Calculated properties

According to GGA-PBEsol, a neutral Ag-on-Al antisite defect (Ag_{Al}) (next to 7 Ag and 1 Al) in Ca₂Ag₇Al₃ [P2/m] (pure-element reservoirs, 24-atom supercell) has a formation energy of 0.46 eV. At the HSE level, a neutral C vacancy (next to 3 Si and 1 Sn) in SnSi5C2Ge4 [P1] (24-atom cell, from the pure elements) (remark: doubtful: it includes the strain energy of another functional's geometry) shows a formation energy of -2.00 eV. According to PET-OMat-S (machine-learned potential), a neutral C-on-N antisite defect (C_{N}) (site 1 of 3) in Nb₅MoC₃N₃ [P3m1] (pure-element reservoirs, 48-atom supercell) has a formation energy of 1.35 eV. At the GGA-PBEsol level, a neutral Ag-on-Y antisite defect (Ag_{Y}) in Y₂AgGa₉ [P4/mmm] (pure-element reservoirs, 24-atom supercell) shows a formation energy of 2.65 eV. According to DFT-LDA, a neutral Pt vacancy (site 3 of 3) in Ca2MgPt4Al3 [P-4m2] (40-atom cell, from the pure elements) (remark: doubtful: it includes the strain energy of another functional's geometry) has a formation energy of 2.71 eV. At the r²SCAN level, a neutral missing Ti atom (v_{Ti}) (13-fold site) in Ti₆PtGe₂ [P6̄2m] (pure-element reservoirs, 27-atom supercell) shows a formation energy of 3.11 eV. According to r²SCAN, neutral H at an interstitial site (Hᵢ) in La₂ZnGa₂ [C2/m] (pure-element reservoirs, 30-atom supercell) has a formation energy of -0.98 eV. According to TM, a neutral Ga-on-Co antisite defect (Ga_{Co}) in Mg₂Co₃Ga [R3̄m] (pure-element reservoirs, 24-atom supercell) (remark: doubtful: it includes the strain energy of another functional's geometry) has a formation energy of -0.50 eV. At the PBEsol+D3(BJ) level, a neutral Mg interstitial in MgCd2Se3 [Cm] (24-atom cell, from the pure elements) (remark: doubtful: it includes the strain energy of another functional's geometry) shows a formation energy of 1.22 eV. According to GGA-PBEsol, a neutral O interstitial in Hg5O4Cl2 [Ibam] (44-atom cell, from the pure elements) has a formation energy of 1.22 eV. At the HSE level, the neutral As self-interstitial (Asᵢ) in CuGeAsTe [R3m] (pure-element reservoirs, 28-atom supercell) (remark: doubtful: it includes the strain energy of another functional's geometry) shows a formation energy of 2.19 eV. According to MS0, a neutral Mn-on-Zr antisite defect (Mn_{Zr}) (13-fold site) in Zr₃Mn₂Au [P4/mmm] (pure-element reservoirs, 24-atom supercell) (remark: doubtful: it includes the strain energy of another functional's geometry) has a formation energy of 3.55 eV. At the r²SCAN level, a neutral Zn-on-Pt antisite defect (Zn_{Pt}) in Pt₂CuZn [P4/mmm] (pure-element reservoirs, 32-atom supercell) shows a formation energy of -0.14 eV. At the HSE level, a neutral O vacancy (site 4 of 14) in alpha-Y2Si2O7 [P-1] (44-atom cell, from the pure elements) shows a formation energy of 5.98 eV. At the r²SCAN level, a neutral Ta-on-W antisite defect (Ta_{W}) (site 1 of 3) in TaW₅ [C2/m] (supercell of 36 atoms, under tantalum-rich conditions) shows a formation energy of -0.42 eV. According to GGA-PBEsol, a neutral Mn-on-Cu antisite defect (Mn_{Cu}) (site 1 of 2) in MnAuCu₆ [P6̄m2] (pure-element reservoirs, 24-atom supercell) (remark: not the ground state) has a formation energy of 0.52 eV.